Calculated properties

r2SCAN gives Rb4CoH6 in #229 a g(E_F) of 0.17 per eV per atom.
r2SCAN predicts that Cu4Au3 in #139 has a g(E_F) of 0.28 per eV per atom.